Calculated properties

1. Mo₆C₅ (C2/m), (110) slab, 8.8 Å slab: LDA (remark: doubtful: it includes the strain energy of another functional's geometry) surface energy 2.40 J/m2
2. K₂WBr₂Cl₄ (I4/mmm): PBE density 3.526 g/cm³, mean distance to the nearest neighbour 2.681 Å, lattice constant a 7.140 Å, lattice constant c 10.41 Å, mean distance from Cl to its nearest neighbour 2.377 Å, mean distance from Br to its nearest neighbour 2.552 Å
3. W₂Mo₂S₂Te₅Se (Pm): PBE+D3(BJ) hole mass (harmonic mean over directions) 1.503 m_e, energy of mixing from WMoSSe3 and WMoSTe3 in the Pmn21 structure -6.454 meV/atom
4. BaPd₂PAs (P4/mmm): PBEsol (remark: doubtful) density of states within about 0.4 eV of the Fermi level 0.448 states/eV per atom
5. ZnCdV₂O₇ (C2): PET-OMat-S (machine-learned potential) highest zone-centre vibration of the computed cell 875.1 cm⁻¹, energy of mixing from Zn2V2O7 and Cd2V2O7 in the C2/m structure 7.591 meV/atom
6. WSSe (P-3m1): LDA volume 18.3 Å³/atom
7. In2SeS (P63mc): PBEsol+D3(BJ) (remark: doubtful: it includes the strain energy of another functional's geometry) formation energy -0.50 eV/atom
8. K (Im-3m), (111) surface, 13.6 Å film: PBE mean distance to the nearest neighbour 4.454 Å, distance between the film's outermost nuclei 11.76 Å, shortest distance between two atoms 4.441 Å
9. lithium oxide (Fm-3m), (111) slab, 10.6 Å slab: LDA ionization potential 4.42 eV
10. Sc3Al2N5 (C2/m), (100) surface, 17.6 Å film: PBE calculated band gap 0.87 eV
11. ZnSiPAs (R3m), (11-20) surface, 7.8 Å film: PBE+D3 (remark: doubtful: the gap is so narrow that the bands may be crossed or inverted) calculated band gap 0.14 eV
12. Fe₂PtNi (Cmmm): LDA density of states within about 0.4 eV of the Fermi level 0.830 states/eV per atom, spin polarisation near the Fermi level -44.89 %, largest spin moment on one atom 2.738 μB